DFT results

| Compound | Symmetry | System | Method | Remark | Formation energy [eV per atom] | expt. |
|---|---|---|---|---|---|---|
| MgZn₃S₃Se | Pm, No. 6 | - | PET-OMat-S (machine-learned potential) | - | -0.9 | - |
| monoclinic InGaO3 | C2/m | - | DFT-LDA | doubtful: it includes the strain energy of another functional's geometry | -2.1 | - |
| W₂S₃Se | Pm, No. 6 | nanosheet, 1-layer-thick film | PET-MAD-S 1.6+D3(BJ) (machine-learned potential) | - | -0.8 | - |
| LaIn₃ | Pm-3m, No. 221 | - | SevenNet-0 (machine-learned potential) | - | -0.5 | formation enthalpy -49.94 kcal/mol (AuCu3 type, 298 K, DTA) |
| HgZnSSe | P3m1, No. 156 | - | GGA-PBEsol | - | -0.4 | - |
| antifluorite dilithium sulfide | Fm-3m, No. 225 | - | DFT-LDA | doubtful: it includes the strain energy of another functional's geometry | -1.5 | formation enthalpy -106.7 kcal/mol (298 K) |
| Ca₂ZrTiO₆ | I4/m, No. 87 | - | DFT-LDA | - | -3.6 | - |
| ZnSiCS | R3m | - | PBE+D3(BJ) | - | 0.3 | - |
| Hf₄Zr₂Se₇S₅ | - | nanosheet | GGA-PBEsol | - | -1.4 | - |
| HfTi₂TaNb₂N₆ | Pmm2, No. 25 | - | DFT-LDA | doubtful: it includes the strain energy of another functional's geometry | -1.7 | - |
| Be₁₀HfZr | P6/mmm, No. 191 | - | r2SCAN meta-GGA | - | -0.3 | - |
| Sc₂ZnPb | P4/mmm, No. 123 | - | GGA-PBE | doubtful: it includes the strain energy of another functional's geometry | -0.3 | - |